We ran LAK ΔSCF on r²SCAN geometries on a Zn atom (with a share of the trapped electrons; neighbours O at 2.09, 2.10 and 2.12 Å; nearest metal Zn at 2.61 Å; 1.65 Å from the defect) at an O vacancy holding one H (charge -1; as H on metal; the missing O was bonded to 4 Zn; nearest metals Zn at 1.6 Å, Zn at 1.6 Å, Zn at 1.8 Å, Zn at 2.1 Å and Zn at 3.3 Å) in amorphous In-Zn oxide (In:Zn = 1:2) (remark: not checked against measurements; a learned potential made the glass; it may ionize in a larger cell; metals trap two of the electrons, and in HSE06 such forms are almost never as stable as charge +1; without the cell's charged background, about 0.2 eV higher per unit of positive charge) and found that its Zn 2p BE shift vs. mean Zn BE of the defect-free film is 0.15 eV.
When a Zn atom (neighbours O at 1.96, 2.01, 2.02 and 2.03 Å; nearest metal Zn at 2.80 Å; 1.61 Å from the defect) at an O vacancy (charge +2; the missing O was bonded to 2 Ga and 1 Zn; nearest metals Zn at 1.6 Å, Ga at 2.2 Å, Ga at 2.6 Å, Zn at 3.2 Å and Ga at 3.3 Å) in amorphous Ga-Zn oxide (Ga:Zn = 1:1) is calculated with LAK ΔSCF on r²SCAN geometries (remark: not checked against measurements; a learned potential made the glass; includes a lasting rearrangement of the glass; without the cell's charged background, about 0.2 eV higher per unit of positive charge), the Zn 2p BE shift vs. mean Zn BE of the defect-free film is 0.75 eV.
We ran r²SCAN ΔSCF on a metal with a share of the trapped electrons at an O vacancy (charge 0) in a-Ga-Zn-O (cation ratio Ga:Zn = 1:2) (remark: not checked against measurements; a learned potential made the glass; some sites include a lasting rearrangement of the glass) and found that its mean Zn 2p core-level binding-energy shift over 24 Zn sites (relative to the Zn mean in the defect-free film) is 0.02 eV, its minimum Zn 2p core-level binding-energy shift over 24 Zn sites (relative to the Zn mean in the defect-free film) is -0.46 eV, its highest zinc 2p binding-energy shift among the 24 sites occupied by zinc, with that element's mean in the defect-free film taken as zero is 0.54 eV, its 1σ spread of the Zn 2p core-level binding-energy shift over 24 sites where that atom is Zn is 0.26 eV, its avg. ΔBE(Zn 2p) (4 sites bonded to 2 O, vs. mean Zn BE of the defect-free film) is 0.21 eV and its avg. ΔBE(Zn 2p) (19 sites bonded to 3 O, vs. mean Zn BE of the defect-free film) is -0.03 eV.
When a Zn atom (with a share of the trapped electrons; neighbours O at 1.92, 1.99 and 2.26 Å; nearest metal Zn at 2.49 Å; 3.47 Å from the defect) at interstitial H (charge -1; as a hydroxyl; nearest metals Zn at 2.4 Å, Zn at 2.4 Å, Zn at 2.5 Å, Ga at 2.6 Å and Zn at 2.8 Å) in amorphous Ga-Zn oxide (Ga:Zn = 1:5) is calculated with LAK ΔSCF on r²SCAN geometries (remark: not checked against measurements; a learned potential made the glass; metals trap two of the electrons, and in HSE06 such forms are almost never as stable as charge +1; without the cell's charged background, about 0.2 eV higher per unit of positive charge), the Zn 2p BE shift vs. mean Zn BE of the defect-free film is -0.04 eV.